formula & space group & case & functional & remark & result \\
\hline
ordered Hf$_{0.5}$Zr$_{0.5}$O$_{2}$ & Pc & pair made of Ga incorporated on the Hf sublattice and La incorporated on the Zr sublattice (GaHf–LaZr), ferroelectric orthorhombic phase with alternating (001) planes of Hf and Zr, q = -2 & DFT (r2SCAN) & - & q$_{Bader}$(O) for one atom 3.2 Å from the defect center -1.35 e; q$_{Bader}$(O) for one atom 3.3 Å from the defect center -1.29 e; q$_{Bader}$(O) for one atom 3.4 Å from the defect center -1.36 e; q$_{Bader}$(O) for one atom 3.5 Å from the defect center -1.31 e; q$_{Bader}$(O) for one atom 3.6 Å from the defect center -1.35 e; q$_{Bader}$(O) for one atom 3.8 Å from the defect center -1.32 e \\
loss of the ethylcyclopentadienyl ligand from adsorbed Al(N(CH$_{3}$)$_{2}$)2(EtCp), giving Al(N(CH$_{3}$)$_{2}$)2* and EtCp*, on Al-terminated NiAl(100) & - & - & r2SCAN+rVV10//rev-vdW-DF2 & the same calculation in rev-vdW-DF2 missed its lab check; an adsorbate's ring lies on the surface, and has nearly left its metal; the barrier may be far too high, as the path may not begin at the reactant's lowest pose; an earlier saddle may be higher; no saddle was found on the path & maximum energy along the proposed reaction path, relative to the adsorbed reactant 0.44 eV \\
reaction Ti(N(CH3)2)3Cp(g) + SiH3N(CH3)2(g) → TiSi(s) + HN(CH3)2(g) + 3 CH3NCH2(g) + 5/2 C2H4(g) & - & - & r2SCAN+rVV10//rev-vdW-DF2 & this method missed its lab check, putting depositions too far uphill & ZPE-uncorrected reaction energy (electronic energies only) 4.77 eV; Gibbs free energy of reaction at 200 °C and 1 bar partial pressure of each gas 1.20 eV; Gibbs free energy of reaction at 300 °C and 1 bar partial pressure of each gas 0.50 eV; Gibbs free energy of reaction at 400 °C and 1 bar partial pressure of each gas -0.20 eV \\
amorphous gallium zinc oxide with an atomic Ga:Zn ratio of 1:5 & - & Zn atom (bonded to 3 O; to 4 O without the defect; 2.75 Å from the defect) at an O vacancy (charge 0; the missing O was bonded to 1 Ga and 3 Zn; nearest metals Ga at 1.6 Å, Zn at 1.7 Å, Zn at 2.6 Å, Zn at 2.8 Å and Ga at 3.2 Å) & HSE06 on r2SCAN geometries & such values missed their lab check; a learned potential made the glass & C_Q (e²qQ/h) of ⁶⁷Zn 59.6 MHz \\
bromine replacing one titanium atom 4.6 Å below the C54 TiSi$_{2}$(131) surface terminated by silicon and titanium & - & a < b < c setting, Br relaxes off-site & rev-vdW-DF2 & a host atom moved far off its site; metastable, as a structure with a displaced host atom lies lower & z(Br) − z(top atoms of clean surface) -3.80 Å; Δr(Br) relative to the lattice site 1.04 Å; distance between Br and the closest Si atom 2.52 Å; distance between Br and the closest Ti atom 2.62 Å; net Bader charge of Br -0.65 e; largest host-lattice atomic displacement u$_{max}$ 1.28 Å \\
cubic gallium monoarsenide & - & Cu incorporated on the Ga sublattice (CuGa), net magnetization 2 μB (q = 0), 1 μB (q = -1) & HISS & - & total mass-weighted distortion ΔQ (0/-1) 1.88 amu^½ Å; ΔR$_{max}$ between charge states 0 and -1 0.07 Å \\
reaction Co(iPr-dad)2* → Co(iPr-dad)* + iPr-dad* on Si-terminated CoSi2(111) precovered with 6.1 H per nm² & - & 1.49 nm² cell, iPr-dad: 1,4-diisopropyl-1,4-diazabutadiene & harmonic transition-state theory on rev-vdW-DF2 & this method missed its lab check on clean surfaces' barriers; a structure isn't fully relaxed; may be too fast, as any rise to the separated fragments isn't counted & log10(k$_{f}$/s⁻¹) at 200 °C -0.2; log10(k$_{f}$/s⁻¹) at 300 °C 2.0; log10(k$_{f}$/s⁻¹) at 400 °C 3.5 \\
monoclinic HfO2(010) between Mo(110) electrodes with 5.6 more O per nm² & - & Mo atom (bonded to 1 O at 2.15 Å and 10 Mo at 2.56 to 3.19 Å; 2.2 Å from the defect's centre; in the electrode's outer plane) at an O vacancy (1.7 Å into the monoclinic HfO2(010) from the electrode's outer plane) in a stack & r2SCAN ΔSCF & atoms' shifts narrowly missed their lab check; one small model of the interface & Mo 3d5/2 BE (vs. E$_{F}$, calibrated to one measured line) 227.90 eV; ΔBE of Mo 3d (reference: mean line inside the electrode, defect absent) -0.23 eV \\
the reaction AlCl3F* → AlCl3* + F* on Al-terminated D023-ZrAl3(110) & - & - & optB88-vdW//rev-vdW-DF2 & the same calculation in rev-vdW-DF2 missed its lab check & E$_{TS}$ − E$_{IS}$, with the adsorbed reactant as initial state 0.15 eV \\
splitting of CHCHCCHC* into co-products CHCCHC* and CH* on the (100) face of rhodium & - & - & harmonic transition-state theory on optB88-vdW//rev-vdW-DF2 & the same calculation in rev-vdW-DF2 missed its lab check on barriers & log10(k$_{f}$/s⁻¹) at 200 °C 2.1; log10(k$_{f}$/s⁻¹) at 300 °C 4.1; log10(k$_{f}$/s⁻¹) at 400 °C 5.5; log10 of the reverse rate constant in s⁻¹ at 300 °C, per site at unit coverages -1.1 \\
amorphous In-Ga-Zn oxide (In:Ga:Zn = 3:2:1) & - & O atom (bonded to 2 In, 1 Ga and 1 Zn; to 2 In and 1 Ga without the defect; 3.28 Å from the defect) at an O vacancy (charge 0; the missing O was bonded to 2 In, 1 Ga and 1 Zn; nearest metals Zn at 1.5 Å, Ga at 1.7 Å, In at 2.2 Å, In at 2.7 Å and In at 3.2 Å) & DFT (r2SCAN) & not checked against measurements; a learned potential made the glass; with the core hole its sign may differ & initial-state O 1s binding energy relative to the average for oxygen in the defect-free film 0.43 eV; initial-state oxygen 1s core-electron binding energy minus that of the same atom without the defect 0.07 eV \\
α-quartz silicon(IV) oxide & P3$_{2}$21 & pair made of Mg incorporated on the Si sublattice and a Li interstitial defect (Mg$_{Si}$–Li$_{i}$), charge +1, spin 1, about C2 symmetry, nucleus: Si with 4 O at 1.59 to 1.68 Å, 1.68 Å from the atom with the most spin, mean of 2 alike & DD-PBE0 on HSE06 geometries & the ground state is unsure; the isotropic part lacks core polarization & ²⁹Si isotropic hyperfine coupling constant 17.1 MHz; anisotropic ²⁹Si hyperfine constant b (A∥ = a + 2b) -0.45 MHz \\